{"formula": "tetragonal Hf3Pd4Al", "sg": "P4/mmm", "xc": "r²SCAN", "electron occupation of the 5d subshell per hafnium atom": 2.9, "mean energy of the filled hafnium 5d states measured from the Fermi level [eV]": -2.63, "electron occupation of the 4d subshell per palladium atom": 9.2, "mean energy of the filled palladium 4d states measured from the Fermi level [eV]": -3.94, "electron occupation of the 3p subshell per aluminum atom": 2.4, "mean energy of the filled aluminum 3p states measured from the Fermi level [eV]": -3.46}
{"formula": "rhombohedral CaBi2PtO6", "sg": "R3", "xc": "r²SCAN", "electron occupation of the 2p subshell per oxygen atom": 5.0, "VBM-referenced center of mass of the occupied O 2p partial DOS [eV]": -3.37}